Indium incorporated on the germanium sublattice in a sheet of ordered Sn$_{0.5}$Ge$_{0.5}$Se$_2$ (16.7% In-doped) was studied in DFT-PBE (remark: doubtful: the moment doesn't fit the electron count, so bands are partly filled on this k-mesh), where its net spin magnetic moment per cell equals 0.834 Bohr magnetons and its maximum site-projected spin moment equals 0.031 Bohr magnetons. The (11-20) surface of InAlPSb in R3m (10.8 Å film) was studied in DFT (r2SCAN), where its electron affinity (EA) equals 4.13 eV. Within PBE+SOC, a (100) slab of ScAg$_2$ (t ≈ 7 Å, outermost Ag atoms replaced with Hg) is found to have a D(E) averaged from about 0.2 eV below to about 0.2 eV above E$_F$ of 0.760 states/eV per atom. NbMoWS$_6$ in P1 was studied in rSCAN, where its calculated E$_g$ equals 0.00 eV. A neutral tantalum vacancy defect (site 2 of 2) in LiAgTa$_2$O$_6$ in R3 (relative to the pure elements, supercell of 40 atoms) was studied in PET-OMat-S (machine-learned potential), where its defect formation energy equals 12.95 eV. Within WC, zinc incorporated on the aluminum sublattice (site 2 of 2) in NbAl in Cmmm (16.7% Zn-doped) is found to have a D(E) averaged from about 0.4 eV below to about 0.4 eV above E$_F$ of 0.544 states/eV per atom. Sb$_3$As$_4$P in R3m was studied in MACE-MPA-0 (machine-learned potential) (remark: doubtful: it relaxed to a cell whose proportions differ from the given one's by over 8%), where its elastic stiffness constant C$_{44}$ equals 15.61 GPa and its highest phonon frequency at q = 0 for the cell used in the calculation equals 245.5 cm-1. CoTa$_3$S$_6$ in P6$_3$22 was studied in DFT-PBEsol, where its ΔE$_f$ equals -1.10 eV/atom. the pyrite-type ZnSe$_2$ (1 1 0) surface (8.8 Å thin film) was studied in PBE0@PBE, where its calculated E$_g$ equals 2.55 eV. the Ti$_6$C$_5$N (0 1 0) surface in C2/m (13.5 Å thin film) was studied in DFT (r2SCAN), where its workfunction equals 3.96 eV. MoSi2-type Hf$_2$Cu in I4/mmm ((001) biaxial strain, ε$_∥$ = -1%) was studied in DFT (r2SCAN), where its D(E) averaged from about 0.4 eV below to about 0.4 eV above E$_F$ equals 0.496 states/eV per atom. Within DFT-PBE, ordered Hf$_{0.5}$Zr$_{0.5}$ in R$\bar{3}$m is found to have a mean atomic volume of 22.9 Å^3/atom. The (100) surface of MgZnO2 in Ama2 (8.2 Å film) was studied in DFT-PBE, where its nearest-neighbor distance averaged over all atoms equals 1.936 Å, its film thickness (nucleus to nucleus) equals 6.632 Å and its smallest interatomic separation equals 1.900 Å. Within PET-MAD-S 1.6 (machine-learned potential), the ordered Ge$_{0.75}$Si$_{0.25}$ (11$\bar{2}$0) surface in P3m1 (H-capped slab of thickness 7.9 Å) is found to have an excess energy per unit surface area vs. the bulk and free H$_2$ molecules of 0.380 J m-2. Within DFT-PBE, the WCr$_2$Si$_6$ (0 0 1) surface in C222 (19.2 Å thin film) (remark: doubtful) is found to have a workfunction of 4.22 eV. A nanosheet of ordered In$_{0.5}$Ga$_{0.5}$Se in Cm (4 monolayers) was studied in r2SCAN+D3(BJ), where its calculated minimum vertical band gap equals 1.901 eV. Within DFT-PBEsol, the L12 Pd$_3$Fe (1 1 1) surface (6.6 Å thin film) is found to have a workfunction of 5.12 eV. Within DFT-PBEsol, the (100) surface of GaAl2P3 in I-4m2 (3.9 Å film) is found to have an electron affinity (EA) of 3.79 eV. As measured, Pb (Fm-3m) has a mean surface energy of 0.56 J/m² (generally measured just below the melting point). Within MEAM (force field), the hcp Pb (0001) surface (17.5 Å thin film) is found to have a surface formation energy of 0.35 J m-2. Experimentally, MgTi2O5 (Cmcm) has a band gap of 3.6 eV (298 K). karrooite (MgTi$_2$O$_5$) in Cmcm was studied in DFT (LDA), where its calculated minimum vertical band gap equals 2.779 eV. As measured, Si0.5Ge0.5 (alloy, amorphous) has an optical gap of 1.45 eV (film, hydrogenated a-Si,Ge:H, about 50 at.% Ge, glow discharge, Tauc plot). Within hybrid DFT (HSE06), ordered Si$_{0.5}$Ge$_{0.5}$ in Ama2 is found to have a calculated E$_g$ of 1.01 eV. Within MACE-MPA-0 (machine-learned potential), In$_2$Ga$_3$AlAsP$_5$ in Cm is found to have a bulk modulus of 75 GPa. Within SevenNet-l3i5 (machine-learned potential), ordered W$_{0.5}$Mo$_{0.5}$N in P3m1 is found to have an elastic stiffness constant C$_{44}$ of 89.57 GPa. A nanosheet of ordered Sc$_2$Se$_{0.5}$Te$_{0.5}$S$_2$ was studied in DFT-PBE (remark: doubtful), where its VBM depth below vacuum equals 5.57 eV. Within SCAN, the LiGaGe (11$\bar{2}$0) surface in P6$_3$mc (4.2 Å thin film) is found to have an electron affinity (EA) of 3.51 eV. Within DFT-PBEsol, the (110) surface of CoCu3 in P4/mmm (3.5 Å film) is found to have a D(E) averaged from about 0.2 eV below to about 0.2 eV above E$_F$ of 0.666 states/eV per atom, a spin polarisation of the electronic states near the Fermi level of -41.32 % and a maximum site-projected spin moment of 1.787 Bohr magnetons. A neutral oxygen vacancy defect (next to 1 Si) in sillimanite (Al$_2$SiO$_5$) (relative to the pure elements, supercell of 32 atoms) was studied in AM05 (remark: doubtful: it includes the strain energy of another functional's geometry), where its defect formation energy equals 6.22 eV. the WPt$_3$ (1 0 0) surface in I4/mmm (7.8 Å thin film) was studied in DFT (r2SCAN), where its D(E) averaged from about 0.2 eV below to about 0.2 eV above E$_F$ equals 0.541 states/eV per atom. The (11-20) surface of Al5P3As2 in R3m (4.0 Å film) was studied in hybrid DFT (HSE06), where its calculated E$_g$ equals 2.89 eV. In the lab, unstrained Al0.25Ga0.25In0.5P (alloy, F-43m) shows a band gap of 2.25 eV (disordered alloy, at direct-indirect crossover composition). Within DFT (r2SCAN), In2GaAlP4 in P1 (under -2% of biaxial strain in the (001) plane (on the ordered crystal's own axes)) is found to have a calculated largest gap near E$_F$ of 1.604 eV and a calculated energy gap between occupied and unoccupied states of 1.604 eV. Within DFT (LDA), MgNi$_2$O$_4$ in I4$_1$/a (remark: doubtful) is found to have a net spin moment of 0.28 μ_B/atom. The (0001) surface of Sm in R-3m (6.1 Å film) was studied in MACE-MPA-0 (machine-learned potential), where its surface formation energy equals 0.72 J m-2.